{"formula": "NaBaZrBiO6", "sg": "P4_2/mmc", "xc": "DFT-PBE", "remark": "doubtful", "me* [m0]": 0.34}
{"formula": "GeBi2Sb2Te7", "sg": "P3m1", "case": "(0001) biaxial strain, ε = -2.4%", "xc": "rev-vdW-DF2", "remark": "doubtful: the gap is so narrow that the bands may be inverted", "me* [m0]": 0.15}